Task: estimate the ωB97M-V/SMD//B3LYP-D4 result for the aqueous cleavage of the Si-Si bond of SiH2F-SiH3 (a cluster model of silicon) by water (3 further explicit waters, in pure water, associative path) (remark: this method missed its lab check; the vibrations don't confirm a saddle).
Answer: electronic energy of TS2 (Si–Si bond cleavage) relative to separated reactants 53.8 kJ/mol

Task: estimate the r²SCAN+rVV10 result for a ferroelectric Pca2_1 Hf0.5Zr0.5O2(001) film sandwiched between Ti-terminated TiC(111) electrodes under short-circuit conditions (8 cation planes thick, ordered alloy, rock-salt TiC strained to fit the film, abrupt single-domain model, polarization counted from cubic fluorite, at the interface that the polarization points toward) (remark: not checked against measurements; the film became distorted at an interface; the film reconstructed here).
Answer: surface density of contacts between the film's Zr and the electrode's Ti 13.9 per nm², smallest interatomic separation between film-side Zr and electrode-side Ti 2.99 Å and average Zr(film)–Ti(electrode) bond length 3.42 Å

Q: What does transition-state theory on rev-vdW-DF2//r²SCAN+rVV10 give for acetylacetone (enol) adsorbed on pristine Ru(0001) (1.01 nm² cell) (remark: this method missed its lab check on desorption)?
A: The kB T² d ln k_des/dT for molecular desorption at 250 °C is 1.70 eV, the log10[k_des,mol (s⁻¹)] at 150 °C is -0.2, the log10[k_des,mol (s⁻¹)] at 250 °C is 3.7, the log10[k_des,mol (s⁻¹)] at 350 °C is 6.3 and the log10[k_des,mol (s⁻¹)] at 450 °C is 8.2.

Task: estimate the G0W0 from r²SCAN + r²SCAN relaxation energies result for a ruthenium-on-titanium substitution in tetragonal lead titanate (remark: less sure for a partly filled d or f shell; a charge may not be stable; the host's gap is unsure; not converged with the cell's size; not checked against measurements).
Answer: (−1/−2) thermodynamic transition level above the valence band edge 2.51 eV